Computed values

At the r²SCAN+U level, Cs2TlNiOF5 in #107 shows a d_NN(Tl–O) of 1.97 angstrom, a d_NN(Ni–O) of 1.99 angstrom, a d_NN(Ni–F) of 2.01 angstrom, a d_NN(Tl–F) of 2.06 angstrom and a d_NN(Cs–O) of 3.11 angstrom. According to DFT-r2SCAN, Ra2ZnGe2O7 in #113 has a d_NN(Ge–O) of 1.72 angstrom, a d_NN(Zn–O) of 1.98 angstrom and a d_NN(Ra–O) of 2.72 angstrom. According to DFT-r2SCAN, HfMnGa5 in #123 has a d_NN(Mn–Ga) of 2.47 angstrom, a closest Ga–Ga contact distance of 2.68 angstrom and a d_NN(Hf–Ga) of 2.89 angstrom. At the DFT-r2SCAN level, CeTh3S8 in #139 shows a d_NN(Ce–S) of 2.86 angstrom and a d_NN(Th–S) of 2.89 angstrom. At the DFT-r2SCAN level, AgRhS2 in #194 shows a d_NN(Ag–S) of 2.37 angstrom and a d_NN(Rh–S) of 2.37 angstrom. According to DFT-r2SCAN, Ti2NbGe6 in #21 has a closest Ge–Ge contact distance of 2.65 angstrom, a d_NN(Ti–Ge) of 2.67 angstrom and a d_NN(Nb–Ge) of 2.70 angstrom. At the DFT-r2SCAN level, LiSrAgGeS4 in #82 shows a d_NN(Ge–S) of 2.22 angstrom, a d_NN(Li–S) of 2.45 angstrom, a d_NN(Ag–S) of 2.59 angstrom and a d_NN(Sr–S) of 3.16 angstrom. At the r²SCAN+rVV10 level, K3CeBr7 in Cm shows a d_NN(Ce–Br) of 2.82 angstrom and a d_NN(K–Br) of 3.14 angstrom. According to DFT-r2SCAN, Cu2Cr3TaS8 in Pmna has a d_NN(Cu–S) of 2.24 angstrom, a d_NN(Cr–S) of 2.39 angstrom and a d_NN(Ta–S) of 2.44 angstrom. According to r²SCAN+U+rVV10, NaTlV2Cl8 in #148 has a d_NN(V–Cl) of 2.22 angstrom, a d_NN(Na–Cl) of 2.78 angstrom and a d_NN(Tl–Cl) of 3.50 angstrom. At the r²SCAN+rVV10 level, Fr5AgCl4 in #139 shows a d_NN(Fr–Cl) of 3.51 angstrom and a d_NN(Fr–Ag) of 3.57 angstrom. According to DFT-r2SCAN, ZrCoRhSi2 in I-4m2 has a d_NN(Co–Si) of 2.31 angstrom, a d_NN(Rh–Si) of 2.31 angstrom and a d_NN(Zr–Si) of 2.94 angstrom.